Q: What does r2SCAN give for KCu<sub>2</sub>TaS<sub>4</sub> in No. 40?
A: The mass density is 4.17 g/cm^3, the energy relative to competing phases is -6 meV atom⁻¹ and the atomisation energy per atom is 4.56 eV/atom.

Task: estimate the r2SCAN result for CaCuP in No. 194.
Answer: mass density 4.07 g/cm^3, energy relative to competing phases -131 meV atom⁻¹, atomisation energy per atom 4.12 eV/atom and density of states at the Fermi energy 0.04 per eV per atom

Q: What does r2SCAN give for HfBe<sub>12</sub> in No. 139?
A: The mass density is 4.10 g/cm^3, the energy relative to competing phases is 29 meV atom⁻¹, the atomisation energy per atom is 4.16 eV/atom and the density of states at the Fermi energy is 0.19 per eV per atom.

Q: What does rev-vdW-DF2 give for LiBeN in No. 129?
A: The mass density is 2.30 g/cm^3 and the energy relative to competing phases is 21 meV atom⁻¹.

Task: estimate the r2SCAN result for SrGaSi in P-6m2.
Answer: mass density 4.31 g/cm^3, atomisation energy per atom 3.65 eV/atom and density of states at the Fermi energy 0.329 per eV per atom

Experimentally, Li2WO3(TeO3) (P21/c) has a density of 5.729 g/cm³ (calculated from unit cell).
Task: estimate the r²SCAN+rVV10 result for Li<sub>2</sub>WO<sub>3</sub>(TeO<sub>3</sub>) in No. 143.
Answer: mass density 6.26 g/cm^3, energy relative to competing phases 52 meV atom⁻¹ and atomisation energy per atom 5.12 eV/atom

Q: What does PBEsol give for PtGaAl in No. 216?
A: The mass density is 9.42 g/cm^3 and the density of states at the Fermi energy is 0.38 per eV per atom.

Q: What does r2SCAN give for TiNbAl<sub>2</sub> in No. 123?
A: The mass density is 4.97 g/cm^3, the energy relative to competing phases is -6 meV atom⁻¹, the atomisation energy per atom is 5.00 eV/atom and the density of states at the Fermi energy is 0.52 per eV per atom.

Task: estimate the r²SCAN+D3 result for Y(NH<sub>2</sub>)<sub>3</sub> (yttrium amide) in No. 173.
Answer: mass density 2.15 g/cm^3 and energy relative to competing phases 15 meV atom⁻¹

Task: estimate the r²SCAN+rVV10 result for ZnBe2I4Br2 in Ibam.
Answer: mass density 4.14 g/cm^3, energy relative to competing phases 26 meV atom⁻¹ and atomisation energy per atom 2.82 eV/atom

Task: estimate the r²SCAN+rVV10 result for KBaP in No. 216.
Answer: mass density 3.14 g/cm^3 and atomisation energy per atom 3.11 eV/atom

Task: estimate the r²SCAN+rVV10 result for YInTeSe in No. 160.
Answer: mass density 5.56 g/cm^3, energy relative to competing phases 61 meV atom⁻¹ and atomisation energy per atom 4.36 eV/atom

Task: estimate the r2SCAN result for Mg<sub>3</sub>Sn in No. 139.
Answer: mass density 3.55 g/cm^3, energy relative to competing phases 88 meV atom⁻¹, atomisation energy per atom 2.21 eV/atom and density of states at the Fermi energy 0.34 per eV per atom

Q: What does r²SCAN+rVV10 give for tetragonal spinel lithium zinc niobate in No. 95?
A: The mass density is 4.99 g/cm^3, the energy relative to competing phases is 1 meV atom⁻¹ and the atomisation energy per atom is 5.57 eV/atom.

Q: What does r²SCAN+rVV10 give for Cs<sub>2</sub>(HF<sub>2</sub>)Br in No. 123?
A: The mass density is 4.21 g/cm^3 and the atomisation energy per atom is 3.49 eV/atom.

Task: estimate the r2SCAN result for LiGdCl<sub>4</sub> in No. 88.
Answer: mass density 3.68 g/cm^3, energy relative to competing phases 1 meV atom⁻¹ and atomisation energy per atom 4.22 eV/atom